We ran r²SCAN molecular dynamics on one impact of a neutral 25 eV He atom on pristine tungsten (100) surface (normal incidence, impact parameters 0.46 Å to top-layer W and 1.80 Å to W at depth 1.5 Å, slab at 0 K, depth measured from the topmost host atom, positive inward) (remark: one trajectory, not a mean) and found that its nearest-neighbor distance of the projectile at t = 13 fs is 2.21 Å, its nearest-neighbor distance of the projectile at t = 16.9 fs is 2.63 Å, its nearest-neighbor distance of the projectile at t = 20.8 fs is 2.76 Å, its nearest-neighbor distance of the projectile at t = 22.7 fs is 3.05 Å and its nearest-neighbor distance of the projectile at t = 26.6 fs is 3.89 Å. When one impact of a neutral 5 eV H atom on Si(100)-(2×1) with Cl-saturated dimers (1 Cl on each dimer Si) (incident along the normal, on a line that passes 1.91 Å from Si 1.2 Å below the top and 0.14 Å from Si 2.5 Å below the top, slab at 0 K, depths below the host's highest atom, negative above it) is calculated with r²SCAN molecular dynamics (remark: one trajectory, not a mean), the nearest-neighbor distance of the projectile at t = 0.3 fs is 3.00 Å, the nearest-neighbor distance of the projectile at t = 2.3 fs is 2.74 Å, the nearest-neighbor distance of the projectile at t = 4.4 fs is 2.60 Å, the nearest-neighbor distance of the projectile at t = 6.4 fs is 2.62 Å, the nearest-neighbor distance of the projectile at t = 8.4 fs is 2.79 Å and the nearest-neighbor distance of the projectile at t = 10.4 fs is 2.45 Å. When one impact of a neutral 5 eV H atom on pristine copper (111) surface (normal incidence, impact parameters 0.71 and 1.90 Å to two top-layer Cu atoms, slab at 0 K, depth measured from the topmost host atom, positive inward) is calculated with r²SCAN molecular dynamics (remark: one trajectory, not a mean; leaves out the loss to the electrons, which may be larger), the nearest-neighbor distance of the projectile at t = 0.3 fs is 2.85 Å, the nearest-neighbor distance of the projectile at t = 2.2 fs is 2.24 Å, the nearest-neighbor distance of the projectile at t = 4 fs is 1.65 Å, the nearest-neighbor distance of the projectile at t = 5.8 fs is 1.12 Å, the nearest-neighbor distance of the projectile at t = 6.7 fs is 1.01 Å and the nearest-neighbor distance of the projectile at t = 8 fs is 1.22 Å. We ran r²SCAN molecular dynamics on one impact of a neutral 14.3 eV Xe atom on pristine platinum (111) surface (incidence angle 45° from the surface normal, impact parameters 1.69 and 0.41 Å to two top-layer Pt atoms, slab at 0 K, depth measured from the topmost host atom, positive inward) (remark: one trajectory, not a mean) and found that its nearest-neighbor distance of the projectile at t = 1.3 fs is 4.45 Å, its nearest-neighbor distance of the projectile at t = 16.5 fs is 4.05 Å, its nearest-neighbor distance of the projectile at t = 30.6 fs is 3.47 Å, its nearest-neighbor distance of the projectile at t = 44.8 fs is 2.91 Å, its nearest-neighbor distance of the projectile at t = 59 fs is 2.42 Å and its nearest-neighbor distance of the projectile at t = 74.2 fs is 2.10 Å. We ran r²SCAN molecular dynamics on one impact of a neutral 14 eV Ar atom on graphite(0001) surface (incidence angle 45° from the surface normal, impact parameters 1.42 and 0.43 Å to two top-layer C atoms, slab at 0 K, depth measured from the topmost host atom, positive inward) (remark: one trajectory, not a mean) and found that its nearest-neighbor distance of the projectile at t = 47.4 fs is 2.38 Å, its nearest-neighbor distance of the projectile at t = 59.7 fs is 2.73 Å, its nearest-neighbor distance of the projectile at t = 71.8 fs is 2.82 Å, its nearest-neighbor distance of the projectile at t = 83.9 fs is 3.18 Å, its nearest-neighbor distance of the projectile at t = 107.9 fs is 3.69 Å and its nearest-neighbor distance of the projectile at t = 119.9 fs is 3.83 Å. When one impact of a neutral 75 eV Ar atom on clean (1̄11) surface of monoclinic HfO₂ (incident along the normal, aimed at a point 0.1 Å from the highest Hf atom, on a line that passes 1.69 Å from O at the top and 0.10 Å from Hf 0.9 Å below the top, slab at 0 K, depths below the host's highest atom, negative above it) is calculated with r²SCAN molecular dynamics (remark: the pseudopotentials make the closest collision's repulsion too high; one trajectory, not a mean), the nearest-neighbor distance of the projectile at t = 0.7 fs is 3.90 Å, the nearest-neighbor distance of the projectile at t = 4.1 fs is 3.33 Å, the nearest-neighbor distance of the projectile at t = 7.5 fs is 2.79 Å, the nearest-neighbor distance of the projectile at t = 10.9 fs is 2.31 Å, the nearest-neighbor distance of the projectile at t = 14.4 fs is 1.83 Å and the nearest-neighbor distance of the projectile at t = 19.3 fs is 1.26 Å. We ran r²SCAN molecular dynamics on one impact of a neutral 35 eV Ar atom on pristine MgO(100) (incident along the normal, on a line that passes 1.09 Å from O at the top and 1.11 Å from Mg at the top, slab at 0 K, depths below the host's highest atom, negative above it) (remark: one trajectory, not a mean) and found that its nearest-neighbor distance of the projectile at t = 28 fs is 1.65 Å, its nearest-neighbor distance of the projectile at t = 42.1 fs is 2.07 Å, its nearest-neighbor distance of the projectile at t = 113 fs is 2.05 Å, its nearest-neighbor distance of the projectile at t = 141.8 fs is 2.43 Å, its nearest-neighbor distance of the projectile at t = 176.4 fs is 3.34 Å and its nearest-neighbor distance of the projectile at t = 198.3 fs is 4.11 Å. When one impact of a neutral 5 eV F atom on rearranged form of amorphous SiO2 with F (incident along the normal, aimed at a point 0.1 Å from the highest Si atom, on a line that passes 0.89 Å from F 0.8 Å above the top and 0.10 Å from Si 0.4 Å below the top, slab at 0 K, depths below the host's highest atom, negative above it) is calculated with r²SCAN molecular dynamics (remark: one trajectory, not a mean; a learned potential made the glass), the nearest-neighbor distance of the projectile at t = 71.3 fs is 1.90 Å, the nearest-neighbor distance of the projectile at t = 106.9 fs is 1.55 Å, the nearest-neighbor distance of the projectile at t = 145.9 fs is 1.87 Å, the nearest-neighbor distance of the projectile at t = 184.9 fs is 1.78 Å and the nearest-neighbor distance of the projectile at t = 223.9 fs is 1.74 Å.